With WC, we obtain for In₄Ga₂AsP₂Sb₃ (space group P1, no. 1) (remark: doubtful: it includes the strain energy of another functional's geometry) an enthalpy of mixing ΔH_mix from the C2 end members In₄Ga₂P₃Sb₃ and In₄Ga₂As₃Sb₃ of -0.645 meV atom⁻¹.